According to r²SCAN+D3(BJ)-ATM, La3Ag2 (Fmmm, no. 69) has a volume of 28.8 Å³ per atom. According to DFT (PBEsol), Ge4P7N (R3, no. 146) has a volume of 16.3 Å³ per atom. According to MACE-MPA-0 (machine-learned potential), TlAsP2Se6 (P21) has a volume of 30.5 Å³ per atom. At the r2SCAN meta-GGA level, FeZn2Al3Ga3 (P-62m, no. 189) shows a volume of 14.9 Å³ per atom.